DFT results

Within r2SCAN with HSE06's shift, a-SiO2-GeO2-Al2O3 (molar ratio 55.9:36.6:7.5) (remark: a learned potential made the glass) is found to have a theoretical Tauc bandgap E_g of 5.448 eV and a refractive index at 633 nm of 1.544.
Within r2SCAN with HSE06's shift, a-Se94As6 (remark: a learned potential made the glass; this method failed a lab check: Tauc gap, between like materials) is found to have a theoretical Tauc bandgap E_g of 1.449 eV.
a-Si0.63Al0.37ON0.54 was studied in r2SCAN with HSE06's shift (remark: a learned potential made the glass), where its theoretical Tauc bandgap E_g equals 5.413 eV and its refractive index at 633 nm equals 1.732.
Within r2SCAN with HSE06's shift, a-ZrO2-Y2O3-La2O3 (molar ratio 82.4:12.9:4.7) (remark: a learned potential made the glass) is found to have a theoretical Tauc bandgap E_g of 5.167 eV and a refractive index at 633 nm of 2.120.
Within r2SCAN with HSE06's shift, a-HfO2-TiO2-SiO2-La2O3 (molar ratio 52.8:29:14.5:3.6) (remark: a learned potential made the glass) is found to have a theoretical Tauc bandgap E_g of 4.589 eV and a refractive index at 633 nm of 2.065.
a-Se45Ge37In18 was studied in r2SCAN with HSE06's shift (remark: a learned potential made the glass; this method failed a lab check: Tauc gap, between like materials), where its theoretical Tauc bandgap E_g equals 0.496 eV.
amorphous In52Sn32W16 oxide was studied in r2SCAN with HSE06's shift (remark: a learned potential made the glass), where its theoretical Tauc bandgap E_g equals 3.096 eV and its refractive index at 633 nm equals 2.089.
a-S68As15Te9Ge8 was studied in r2SCAN with HSE06's shift (remark: a learned potential made the glass; this method failed a lab check: Tauc gap, between like materials), where its theoretical Tauc bandgap E_g equals 1.826 eV.
amorphous Si26Ge12S53Te9 was studied in r2SCAN with HSE06's shift (remark: a learned potential made the glass; this method failed a lab check: Tauc gap, between like materials), where its theoretical Tauc bandgap E_g equals 2.025 eV.
amorphous Si81Al12B7 oxide was studied in r2SCAN with HSE06's shift (remark: a learned potential made the glass), where its theoretical Tauc bandgap E_g equals 7.408 eV and its refractive index at 633 nm equals 1.455.
Within r2SCAN with HSE06's shift, a-Se78S17Ge5 (remark: a learned potential made the glass; this method failed a lab check: Tauc gap, between like materials) is found to have a theoretical Tauc bandgap E_g of 1.726 eV.
amorphous Si91B9 oxynitride with 68% N was studied in r2SCAN with HSE06's shift (remark: a learned potential made the glass), where its theoretical Tauc bandgap E_g equals 4.885 eV and its refractive index at 633 nm equals 1.880.
a-Al2O3-B2O3 (molar ratio 57:43) was studied in r2SCAN with HSE06's shift (remark: a learned potential made the glass), where its theoretical Tauc bandgap E_g equals 6.610 eV and its refractive index at 633 nm equals 1.597.
Within r2SCAN with HSE06's shift, a-Si0.69Mg0.23B0.08O1.6N0.08 (remark: a learned potential made the glass) is found to have a theoretical Tauc bandgap E_g of 6.265 eV and a refractive index at 633 nm of 1.543.
Within r2SCAN with HSE06's shift, amorphous Zr68Al16Si16 oxide (remark: a learned potential made the glass) is found to have a theoretical Tauc bandgap E_g of 5.230 eV and a refractive index at 633 nm of 2.046.
amorphous Hf63Lu19Zr10Ta8 oxide was studied in r2SCAN with HSE06's shift (remark: a learned potential made the glass), where its theoretical Tauc bandgap E_g equals 5.186 eV and its refractive index at 633 nm equals 2.077.